Calculated properties

m-hafnia, N-Si pair (N$_\text{O}$–Si$_\text{Hf}$), charge +2, spin 1/2, on the O site with 3 Hf at a mean 2.08 Å, about C1 symmetry, nucleus: Hf with 7 O at 2.03 to 2.28 Å, 4.37 Å from the atom with the most spin by HSE06 (remark: the isotropic part lacks core polarization) -> ¹⁷⁷Hf isotropic hyperfine parameter a$_{iso}$ 5.50 MHz, axial part (A∥ − A$_{iso}$)/2 of the ¹⁷⁷Hf hyperfine tensor 0.59 MHz